[HSE06 hybrid DFT] CuSbAs2 (space group I-42d), Bi(Sb) center, 1-in-8 replacement: density of states within about 0.4 eV of the Fermi level = 0.096 states/eV per atom
[rev-vdW-DF2] Ta3In (space group Pm-3n), Mg substituting for In, 1 in 8: density of states within about 0.4 eV of the Fermi level = 1.235 states/eV per atom
[HSE06+D3(BJ)] PtSnS3Te (space group Cm), As(Te) center (site 1 of 2), 1-in-4 replacement: density of states within about 0.4 eV of the Fermi level = 0.103 states/eV per atom
[DFT (PBEsol)] InZnSr4 (space group P4/mmm), neutral B(i) center, 24 atoms per supercell: density of states within about 0.4 eV of the Fermi level = 0.816 states/eV per atom
[HSE06 hybrid DFT] MnRbP (space group P4/nmm), neutral V(P) center, 24 atoms per supercell: density of states within about 0.4 eV of the Fermi level = 0.402 states/eV per atom, spin polarisation near the Fermi level = 22.34 %
[r2SCAN meta-GGA] Pt5Rh7 (space group C2/m), Au(Pt) center (next to 3 Pt and 9 Rh), x_Au = 10%: density of states within about 0.4 eV of the Fermi level = 1.511 states/eV per atom
[DFT (PBEsol)] Pd8CdTe6 (space group Cm), near configuration: density of states within about 0.4 eV of the Fermi level = 0.496 states/eV per atom
[r2SCAN meta-GGA] W2NbS3Te3 (space group Cm), neutral V(W) center (10-fold site), 27 atoms per supercell: density of states within about 0.4 eV of the Fermi level = 0.404 states/eV per atom
[DFT (PBEsol)] Al5Ag3 (space group P4mm), Cd(Al) center (site 5 of 5), 1-in-20 replacement: density of states within about 0.4 eV of the Fermi level = 0.287 states/eV per atom
[r2SCAN meta-GGA] Bi2In2Zr5Hf3 (space group Imm2): density of states within about 0.4 eV of the Fermi level = 0.694 states/eV per atom, energy of mixing from Hf4InBi and Zr4InBi in the Cmmm structure = 2.300 meV/atom
[HSE06 hybrid DFT] Ga6CoLa (space group P4/mmm): density of states within about 0.4 eV of the Fermi level = 0.269 states/eV per atom
[DFT (PBEsol)] In5N3P2 (space group R3m) (remark: doubtful: it relaxed to a cell whose proportions differ from the given one's by over 8%): density of states within about 0.4 eV of the Fermi level = 0.090 states/eV per atom
[optPBE-vdW] Pd7SnP2 (space group Fmmm): density of states within about 0.4 eV of the Fermi level = 0.462 states/eV per atom
[r2SCAN meta-GGA] NiCoRu2 (space group P-6m2), neutral V(Co) center, 36 atoms per supercell (remark: doubtful): density of states within about 0.4 eV of the Fermi level = 1.148 states/eV per atom, spin polarisation near the Fermi level = 10.02 %, net spin moment of the cell = 6.225 μB, largest spin moment on one atom = 1.742 μB
[BEEF-vdW] Sc2AuAl3 (space group R-3m), neutral Al-on-Sc antisite, 24-atom cell: density of states within about 0.4 eV of the Fermi level = 0.656 states/eV per atom
[DFT (PBEsol)] Cu4NaS4 (space group P-3m1), neutral V(Cu) center (4-fold site), 36 atoms per supercell: density of states within about 0.4 eV of the Fermi level = 0.307 states/eV per atom
[r2SCAN meta-GGA] AlTi4C3 (space group P6_3/mmc), B(C) center (site 1 of 2), x_B = 5.56%: density of states within about 0.4 eV of the Fermi level = 0.275 states/eV per atom
[r2SCAN meta-GGA] Co8RuS8 (space group I4/mmm): density of states within about 0.4 eV of the Fermi level = 0.530 states/eV per atom
[HSE06 hybrid DFT] Sc2Au2Zn3 (space group C2/m), neutral Zn interstitial, 28-atom cell: density of states within about 0.4 eV of the Fermi level = 0.353 states/eV per atom
[SOGGA11] TaYN2 (space group R-3m), S(N) center, 1-in-14 replacement: density of states within about 0.4 eV of the Fermi level = 0.340 states/eV per atom
[r2SCAN meta-GGA] Cu3PtSr2Ge4 (space group C222): density of states within about 0.4 eV of the Fermi level = 0.411 states/eV per atom
[DFT (PBEsol)] Al3Ir (space group P6_3/mmc), Sb(Ir) center, x_Sb = 25%: density of states within about 0.4 eV of the Fermi level = 0.270 states/eV per atom
[DFT (PBEsol)] RuBa2LiO6 (space group Fm-3m), Ca(Ba) center, 1-in-8 replacement: density of states within about 0.4 eV of the Fermi level = 0.513 states/eV per atom, net spin moment of the cell = 0.000 μB, largest spin moment on one atom = 0.000 μB
[DFT (PBEsol)] Hf3Pd2Si4 (space group C2/m): density of states within about 0.4 eV of the Fermi level = 0.358 states/eV per atom